Q: What does LDA give for rutile TiO2 with 1 Ga for Ti and 1 Cl for O in 16 formula units (lowest arrangement found, stress-free, space group Cm, the ideal rutile cell's axes a ≤ b) (remark: not checked against measurements; the rutile cell can't hold a distortion that may lower it)?
A: The lattice constant a is 4.592 Å, the b is 4.592 Å, the lattice constant c is 2.932 Å, the formula-unit volume is 30.90 Å³ and the maximum deviation of the cell angles from 90° is 1.6 degrees.

Q: What does PBEsol give for wurtzite AlN with Be on 4.17% of the cation sites and Ti on 4.17% of the cation sites (stress-free, one quasi-random Al44Be2Ti2N48 cell) (remark: not checked against measurements)?
A: The a is 3.113 Å and the c is 4.962 Å.

Task: estimate the r2SCAN result for HfO2 (polar orthorhombic Pca2₁) doped with Lu on 6.25% of the cation sublattice and charge-balanced by vacancies on 1.56% of O sites ((001) film at +2% biaxial strain, one quasi-random Hf30Lu2O63 cell) (remark: not checked against measurements).
Answer: a 5.360 Å, lattice parameter b 5.141 Å and c 5.028 Å

Task: estimate the LDA result for a perovskite-type BaTiO3/BaZrO3 superlattice with (110) interfaces (2 and 2 cation planes in turn, stress-free, space group Pma2, pseudocubic axes a ≤ b) (remark: not checked against measurements).
Answer: lattice constant a 4.028 Å, b 4.028 Å, lattice constant c 4.115 Å, formula-unit volume 66.78 Å³, mean interoctahedral B–X–B bond angle 175.6 degrees and maximum deviation of the cell angles from 90° 0.1 degrees

Task: estimate the LDA result for sphalerite-type GaN with Cr occupying 4.17% of the cation sublattice (stress-free, one quasi-random Ga46Cr2N48 cell) (remark: not checked against measurements).
Answer: a 4.458 Å

Q: What does PBEsol give for planar-constrained hexagonal h-ZnO with 8.33% of the cations replaced by Co (stress-free, one quasi-random Zn44Co4O48 cell) (remark: not checked against measurements)?
A: The a is 3.409 Å and the c is 4.475 Å.

Task: estimate the r2SCAN result for wurtzite AlN alloyed with Sr and Sn at 25% and 25% of the cation sites, respectively (stress-free, one quasi-random Al24Sr12Sn12N48 cell) (remark: not checked against measurements).
Answer: a 3.442 Å and c 5.408 Å

Task: estimate the LDA result for In-substituted Zn0.67Mg0.33O in the rocksalt structure (cation-site occupancy: 4.17% In, 2.08% compensating vacancies) (stress-free, one quasi-random Zn29Mg16In2O48 cell) (remark: not checked against measurements).
Answer: a 4.213 Å

Q: What does LDA give for anatase TiO2 with 1 Sc for Ti and 1 Cl for O in 16 formula units (lowest arrangement found, stress-free, space group Pm, the ideal anatase cell's axes a ≤ b) (remark: not checked against measurements)?
A: The lattice constant a is 3.754 Å, the b is 3.796 Å, the lattice constant c is 9.532 Å, the formula-unit volume is 33.96 Å³ and the maximum deviation of the cell angles from 90° is 0.3 degrees.

Task: estimate the r2SCAN result for CdS (P6_3mc) (wurtzite structure).
Answer: lattice constant a 4.162 Å and lattice constant c 6.763 Å

Q: What does LDA give for (Li, Ta)-codoped AlN in the rocksalt structure (8.33% and 8.33% of cation sites, respectively) (stress-free, one quasi-random Al40Li4Ta4N48 cell) (remark: not checked against measurements)?
A: The a is 4.063 Å.

Task: estimate the LDA result for planar-constrained hexagonal h-Al0.75Sc0.25N doped with Si on 6.25% of cation sites and charge-balanced by 2.08% cation vacancies (clamped to the wurtzite phase's (0001) plane at 0% biaxial strain, one quasi-random Al32Sc12Si3N48 cell) (remark: not checked against measurements).
Answer: a 3.194 Å and c 4.421 Å

Task: estimate the PBEsol result for rock salt GaN with Be on 8.33% of the cation sites and Sn on 8.33% of the cation sites (stress-free, one quasi-random Ga40Be4Sn4N48 cell) (remark: not checked against measurements).
Answer: a 4.260 Å

Task: estimate the r²SCAN+rVV10 result for a perovskite (BaZrO3)_8 cell with Zr occupying 1 of the Ba positions and 1 more left vacant (lowest arrangement found, stress-free, space group Pmm2, pseudocubic axes a ≤ b ≤ c) (remark: not checked against measurements).
Answer: lattice constant a 4.109 Å, b 4.147 Å, lattice constant c 4.175 Å, formula-unit volume 71.16 Å³ and mean interoctahedral B–X–B bond angle 161.9 degrees

Q: What does PBEsol give for layered hexagonal (held flat) AlN with Zn on 16.7% of the cation sites and Hf on 16.7% of the cation sites (clamped to the wurtzite phase's (0001) plane at -3% biaxial strain, one quasi-random Al32Zn8Hf8N48 cell) (remark: not checked against measurements)?
A: The a is 3.122 Å and the c is 4.972 Å.

Task: estimate the r²SCAN+rVV10 result for layered hexagonal (held flat) AlN with Zn on 8.33% of the cation sites and Zr on 8.33% of the cation sites (clamped to the wurtzite phase's (0001) plane at +1% biaxial strain, one quasi-random Al40Zn4Zr4N48 cell) (remark: not checked against measurements).
Answer: a 3.196 Å and c 4.486 Å

Task: estimate the r²SCAN+rVV10 result for layered hexagonal GaN alloyed with Sr and Sn (12.5% and 12.5% of the cation sublattice, respectively), flat layers imposed (stress-free, one quasi-random Ga36Sr6Sn6N48 cell) (remark: not checked against measurements).
Answer: a 3.465 Å and c 4.808 Å

Task: estimate the r²SCAN+rVV10 result for wurtzite GaN alloyed with Mg and W at 12.5% and 4.17% of the cation sites, respectively (stress-free, one quasi-random Ga40Mg6W2N48 cell) (remark: not checked against measurements).
Answer: a 3.215 Å and c 5.191 Å

Q: What does RPBE give for Al3Sc (Pm-3m) (L12 structure, under a constant hydrostatic pressure of 8 GPa)?
A: The lattice constant a is 4.025 Å.
In experiments on Al3Sc (L12, Pm-3m) at ambient pressure, a = 4.106 Å.

Q: What does PBEsol give for B3 (zinc blende) Al0.75Sc0.25N substitutionally doped with 4.17 cation% Si and 4.17 anion% C (stress-free, one quasi-random Al34Sc12Si2C2N46 cell) (remark: not checked against measurements)?
A: The a is 4.494 Å.

Q: What does LDA give for the 8-formula-unit perovskite CaTiO3 cell containing 2 Na in place of Ca and 1 vacant O site (lowest arrangement found, stress-free, space group P1, pseudocubic axes a ≤ b ≤ c) (remark: not checked against measurements)?
A: The lattice constant a is 3.754 Å, the b is 3.764 Å, the lattice constant c is 3.792 Å and the formula-unit volume is 53.57 Å³.

Q: What does PBEsol give for rock salt ZnO with S on 4.17% of the anion sites (stress-free, Zn48O46S2 cell) (remark: not checked against measurements)?
A: The a is 4.301 Å.

Task: estimate the LDA result for layered hexagonal Al0.75Sc0.25N alloyed with Mg and Zr (2.08% and 2.08% of the cation sublattice, respectively), flat layers imposed (stress-free, one quasi-random Al34Sc12ZrMgN48 cell) (remark: not checked against measurements).
Answer: a 3.387 Å and c 4.228 Å

Q: What does LDA give for a perovskite-type BaTiO3/BaSnO3 superlattice with (001) interfaces (2 and 2 cation planes in turn, stress-free, space group Amm2, pseudocubic axes a ≤ b) (remark: not checked against measurements; its symmetry isn't settled)?
A: The lattice constant a is 4.043 Å, the b is 4.043 Å, the lattice constant c is 3.990 Å, the formula-unit volume is 65.22 Å³, the mean interoctahedral B–X–B bond angle is 175.7 degrees and the maximum deviation of the cell angles from 90° is 0.2 degrees.

Q: What does LDA give for layered hexagonal Al0.67Sc0.33N alloyed with Ca and Ti (4.17% and 4.17% of the cation sublattice, respectively), flat layers imposed (stress-free, one quasi-random Al28Sc16Ti2Ca2N48 cell) (remark: not checked against measurements)?
A: The a is 3.447 Å and the c is 4.250 Å.

Q: What does LDA give for Ruddlesden-Popper Sr5Ti4O13 with 1 Sr replaced by La and 1 Ti replaced by Al per 2 formula units (lowest arrangement found, stress-free, space group C2, the ideal Ruddlesden-Popper cell's axes a ≤ b) (remark: not checked against measurements; its symmetry isn't settled)?
A: The lattice constant a is 3.832 Å, the b is 3.833 Å, the lattice constant c is 35.460 Å, the formula-unit volume is 260.40 Å³ and the mean interoctahedral B–X–B bond angle is 174.4 degrees.

Task: estimate the PBEsol result for layered hexagonal AlN alloyed with Zn and Mo (25% and 8.33% of the cation sublattice, respectively), flat layers imposed (stress-free, one quasi-random Al32Zn12Mo4N48 cell) (remark: not checked against measurements; an electronic state is unsure).
Answer: a 3.341 Å and c 4.315 Å

Task: estimate the PBEsol result for (Ca, Sn)-codoped GaN in the rocksalt structure (4.17% and 4.17% of cation sites, respectively) (stress-free, one quasi-random Ga44Ca2Sn2N48 cell) (remark: not checked against measurements).
Answer: a 4.268 Å

Task: estimate the r²SCAN+rVV10 result for polar orthorhombic (Pca21) HfO2 with Ca on 3.12% of the cation sites and W on 3.12% of the cation sites (stress-free, one quasi-random Hf30CaWO64 cell) (remark: not checked against measurements).
Answer: a 5.236 Å, lattice parameter b 5.022 Å and c 5.051 Å

Q: What does r²SCAN+rVV10 give for layered hexagonal GaN alloyed with Mg and Ti (8.33% and 8.33% of the cation sublattice, respectively), flat layers imposed (clamped to the wurtzite phase's (0001) plane at 0% biaxial strain, one quasi-random Ga40Mg4Ti4N48 cell) (remark: not checked against measurements)?
A: The a is 3.204 Å and the c is 4.904 Å.

Q: What does r²SCAN+rVV10 give for the 180° domain wall on (010) in polar orthorhombic (Pca21) Hf0.833La0.083Ta0.083O2 (with the tetragonal pattern kept and the polar layers in register, one random arrangement of 216 sites)?
A: The a-axis lattice constant of the single-domain state is 5.269 Å, the lattice constant b (of a single domain) is 5.062 Å and the monodomain lattice parameter c is 5.092 Å.

Task: estimate the r2SCAN result for polar orthorhombic (Pca21) Hf0.5Zr0.5O2 with Ca on 3.12% of the cation sites and Ta on 6.25% of the cation sites (stress-free, one quasi-random Zr15Hf14Ta2CaO64 cell) (remark: not checked against measurements).
Answer: a 5.269 Å, lattice parameter b 5.048 Å and c 5.080 Å